DFT results

[DFT (LDA)] cubic aluminium nitride [F-43m, cubic], strained +1.2% in shear between [001] and [110]: strain-induced change in total energy = 0.871 meV atom⁻¹, tangential stress = 2.287 GPa
[hybrid DFT (HSE06)] Ti2ZrNi4Sb4 [I-42m, tetragonal], strained +3% in shear between [100] and [001] (remark: without LO-TO splitting): ω_max(Γ) = 277 cm-1
[MS0] Ta2Mn [I4/mcm, tetragonal]: atomic volume = 15.6 Å³/atom
[DFT (r2SCAN)] LaPdZnGe2 [I-4m2, tetragonal], (110) in-plane biaxial strain of +1%: lowest zone-centre optic mode frequency (negative when imaginary) = 30.64 cm-1
[r²SCAN+D3(BJ)] aluminium monoselenide [C2/m, monoclinic] (remark: doubtful: two programs disagree under rev-vdW-DF2): unit-cell edge length c = 5.728 Å
[hybrid DFT (HSE06)] BaCdLa2O5 [Immm]: calculated bandgap = 3.07 eV
[DFT-PBEsol] Ti3Nb3C4N2 [P4mm, tetragonal]: elastic constant C33 = 672.5 GPa, elastic constant C44 = 167.3 GPa, Poisson's ratio ν_H in the Hill approximation = 0.226, longitudinal sound velocity v_l (polycrystalline) = 9.255 km/s, S-wave velocity of the polycrystalline material = 5.509 km/s, elastic-constant Debye temperature T_D = 834.0 K
[DFT (r2SCAN)] InAl3As4 [P-43m], -0.8% uniaxial strain along [001]: density = 4.275 g/cc, average distance from each atom to its closest neighbor = 2.484 Å, shortest center-to-vertex distance in the Al coordination polyhedron = 2.466 Å, maximum first-shell bond length around aluminum = 2.467 Å, average transverse strain = 0.268 %
[hybrid DFT (HSE06)] ReNi2 [Cmcm, orthorhombic] (remark: without LO-TO splitting): ω_max(Γ) = 283 cm-1
[hybrid DFT (HSE06)] MnCo3Se4 [P-43m, cubic] (remark: doubtful): E_f = -0.68 eV atom⁻¹
[PET-OMat-S (machine-learned potential)] MnCo2Pd [P4mm, tetragonal], at 9 gigapascals: atomic volume = 12.2 Å³/atom
[DFT (r2SCAN)] BaSrBiTaO6 [Cm, monoclinic]: atomic volume = 15.3 Å³/atom
[DFT (r2SCAN)] WPt4 [I4/m]: a-axis length = 6.248 Å, unit-cell edge length c = 3.898 Å, density = 21.04 g/cc, average distance from each atom to its closest neighbor = 2.740 Å, W–neighbour distance averaged over the 12 closest atoms = 2.768 Å
[DFT (r2SCAN)] ordered In0.5Al1.5O3 [Cm, monoclinic]: electron band mass = 0.36 m_0
[DFT-PBEsol] Mg2Sc2Ag3Zn [P-4m2, tetragonal]: E_f = -0.30 eV atom⁻¹
[hybrid DFT (HSE06)] ordered PbZnS1.5Te0.5 [R3m, rhombohedral], lattice fixed to that of Cd2Zn2S3Te: calculated bandgap = 0.79 eV